DFT results

With r²SCAN+D3(BJ)-ATM, we obtain for a neutral Al vacancy in Ti6Al2O (space group Fm-3m) (36-atom cell) (remark: doubtful: the moment doesn't fit the electron count, so bands are partly filled on this k-mesh) a net μ_spin per cell of 3.886 Bohr magnetons and a maximum site-projected spin moment of 0.178 Bohr magnetons.
Calculations on the (110) surface of ZrPdIn2 (space group P4/mmm) (4.5 Å film) with r²SCAN+D3(BJ) yield an E_vac − E_F of 4.21 eV.